Calculated properties

[B3LYP-D4/C-PCM with no outer waters] water-solvated [Sn(CH2N5)(CH3N5)(OH)] complex, distorted trigonal pyramidal, singlet, ligand bound by 2 ring N, protonated at ring N; ligand, in any protonation state: 5-aminotetrazolate: internuclear distance between the most positively charged H and the N bonded to it = 1.021 angstrom, zero-point vibrational energy = 343.0 kJ/mol, CN_Sn = 3
[B3LYP-D4/C-PCM with no outer waters] triply charged cation [Ni(NH3)6]³⁺ in water, spin-1/2 octahedral complex: internuclear distance between the most positively charged H and the N bonded to it = 1.025 angstrom, zero-point vibrational energy = 621.8 kJ/mol, ν_sym(Ni–ligand) in the harmonic approximation = 467 cm^-1, CN_Ni = 6